{"compound": "ScIn2N3", "space_group": "P3m1", "method": "PBEsol", "remark": "without LO-TO splitting", "ω_max(Γ) [cm⁻¹]": 615}
{"compound": "TiV3O8", "space_group": "Imm2", "method": "PBE", "volumetric mass density [g/cm^3]": 4.465, "a-axis length [Å]": 6.501, "unit-cell edge length b [Å]": 6.502, "lattice parameter c [Å]": 11.57}
{"compound": "ordered Mo0.25W0.75Se1.5Te0.5", "system": "isolated sheet", "method": "r2SCAN", "remark": "doubtful", "ionization potential (IP) [eV]": 4.94}
{"compound": "schreibersite (triiron phosphide)", "system": "-0.5% strain applied along the [001] axis", "method": "PBEsol", "V/N [Å^3/atom]": 10.7}
{"compound": "MoSeTe", "space_group": "P-6m2, no. 187", "system": "+0.75% biaxial strain parallel to (0001)", "method": "r2SCAN", "calculated band gap [eV]": 0.38}
{"compound": "AsSbSe2Te", "space_group": "R3m, no. 160", "method": "LDA", "V/N [Å^3/atom]": 25.2}
{"compound": "Sn3Pb3Si2", "space_group": "Pmm2, no. 25", "system": "at a pressure of 0.5 GPa", "method": "LDA", "density of states within about 0.2 eV of the Fermi energy [states/eV per atom]": 0.187}
{"compound": "Mg2TlZn", "space_group": "F-43m, no. 216", "method": "r2SCAN", "density of states within about 0.2 eV of the Fermi energy [states/eV per atom]": 0.412, "Fermi-surface average of vF [10⁵ m/s]": 12.80}
{"compound": "ordered Zr0.75Ti0.25S1.25Se0.75", "space_group": "P3m1, no. 156", "method": "rVV10", "V/N [Å^3/atom]": 23.3}
{"compound": "SnGeSi2O8", "space_group": "Pm", "method": "r2SCAN", "calculated band gap [eV]": 3.15}
{"compound": "HfSSe", "system": "isolated sheet, uniaxially strained by +0.8% along a shortest lattice vector", "method": "r2SCAN", "remark": "doubtful", "ionization potential (IP) [eV]": 5.96}
{"compound": "platinum monobismuthide", "space_group": "P63/mmc, no. 194", "system": "lattice parameters set to PtSb values", "method": "PBE", "calculated band gap [eV]": 0.00, "experiment": "unstrained PtBi (B8_1, P63/mmc): band gap = 0 eV (a metal, no gap)"}
{"compound": "As2PCl", "space_group": "P3m1, no. 156", "method": "rev-vdW-DF2", "V/N [Å^3/atom]": 21.1}
{"compound": "Ti3RuNi2As3", "space_group": "Amm2, no. 38", "method": "PBE", "largest atomic spin magnetic moment [Bohr magnetons]": 0.000}
{"compound": "Cu4In7Sn", "space_group": "P-43m", "method": "MACE-MPA-0 (machine-learned potential)", "wavenumber of the lowest-lying optical phonon at the Brillouin zone centre (negative if imaginary) [cm⁻¹]": 52.70}
{"compound": "Al2GaNAs2", "space_group": "P3m1, no. 156", "method": "PBEsol", "formation energy per atom [eV per atom]": -0.26}